Computed values

PBEsol predicts that ordered CdS<sub>0.75</sub>Se<sub>0.25</sub> [Cm] has a median optical transition energy E<sub>med</sub> of 5.180 eV.
SCAN0 gives Sr<sub>2</sub>TeSeV<sub>4</sub>O<sub>16</sub> [C2/m] a median optical transition energy E<sub>med</sub> of 7.882 eV.